Calculated properties

At the r2SCAN level, interstitial H in amorphous Sn-Zn oxide (Sn:Zn = 1:2) (mean over sites) (remark: a learned potential made the glass; not checked against measurements; leaves out levels buried in the valence band, so may be too shallow; some of its traps are shallow in r2SCAN, and may ionise in a larger cell) shows a filled Kohn-Sham defect level relative to the conduction band minimum (charge -1, as a hydroxyl beside two trapped electrons) of -0.32 eV.

According to HSE06 ΔSCF on r²SCAN geometries, the Hᵢ-C_As associate in zinc-blende AlAs (F4̄3m, #216) (charge -2, atom: C with 4 Al at 1.97 to 2.02 Å, part of the defect) (remark: such values missed their lab check; one k-point can split like atoms by about 0.3 eV) has a core-level C 1s binding-energy shift (relative to C on As's site at charge -1) of -0.77 eV.

According to HSE06 on r²SCAN geometries, an In atom (bonded to 5 O and 1 H; to 5 O without the defect; 1.93 Å from the defect) at an O vacancy with one H 2.5 Å away (charge -1; as H on metal; the missing O was bonded to 4 In; the metals nearest to the vacant site are In at 1.6 Å, In at 1.9 Å, In at 2.4 Å, In at 2.6 Å and Zn at 3.6 Å) in a-In-Zn-O (cation ratio In:Zn = 2:1) (remark: such values missed their lab check, which had only other elements; a learned potential made the glass; it may ionize in a larger cell; metals trap two of the electrons, and in HSE06 such forms are almost never as stable as charge +1) has a quadrupole coupling C_Q of ¹¹⁵In of 209 MHz.

According to HSE06, single missing O atom in a stack of amorphous SiO₂ between two TiN(001) electrodes with 1.7 further O atoms per nm² (in the a-SiO₂ dielectric, 6.2 Å from the terminating plane of the electrode at interface 2, first shell of 2 Si, density per area 8.6×10¹³ cm⁻²) (remark: one site in one model; not checked against measurements) has a formation energy at the electrode's Fermi level (against O2 molecules) of 5.55 eV, a scavenging energy to move this site's O into the electrode (negative if favourable) (on an inner site of the electrode's N, which is pushed towards the interface or into it) of 3.98 eV, a scavenging energy to move this site's O into the electrode (negative if favourable) (in a vacancy of N that the electrode already has) of 1.41 eV and an energy to move this site's O to the nearer interface (negative if favourable) of 1.31 eV.

At the PBEsol level, Ru randomly substituted for Ni in AlNi (Pm3̄m, #221) (c = 11.8/100 per lattice site, or 24% relative to Ni sites only) shows a density of states at the Fermi level of 0.44 states/(eV atom).

According to r2SCAN, Co at the Rh(111)/bcc Ta(110) coincidence interface (one impurity atom per 0.75 nm², near-coincidence match of 6:5 surface cells, in-plane rotation 19.5°, misfit accommodated by straining the tantalum -0.4% and -2.4%) (remark: not checked against measurements; an idealized interface, with no sites tried inside the Ta; the host has moments that may be an artifact; the conductor would break within itself first) has a free-surface segregation energy from a substitutional site in bulk Rh (negative if bound) (solute on the Rh fracture surface) of -0.25 eV.

At the r2SCAN level, the Al_N defect in wurtzite AlN (P6₃mc, #186) (M_tot = 2 μ_B at q = 0, M_tot = 1 μ_B at q = -1) (remark: such energies were too low in their lab check) shows a vertical emission energy if radiative (electron capture at charge 0) of 0.75 eV, a vertical photoionization energy (electron release from charge -1) of 2.08 eV, a vertical emission energy if radiative (hole capture at charge -1) of 2.82 eV and a vertical photoionization energy (hole release from charge 0) of 4.15 eV.

At the RPBE on r²SCAN geometries level, the recoil ejection of Mo from the surface of surface obtained by adding 2.5 S atoms per nm² to bare Mo(100) (kick along the outward normal to Mo, 9 Mo-Mo and 1 Mo-S bonds to the surface, 0.98 Å below the highest atom, 0.79 nm² cell at 0 K) (remark: the same calculation in r2SCAN missed its lab check on differences between elements' cohesive energies) shows a frozen-atom removal energy (to take neutral Mo far away with every atom frozen) of 6.44 eV.